- BaNiS3 (space group P6_3/mmc): v2-sregTM (remark: doubtful: the average over energy may be far from the value at the Fermi level itself, and can even change the other way) density of states N(E) averaged over approximately EF ± 0.4 eV 0.396 states/eV per atom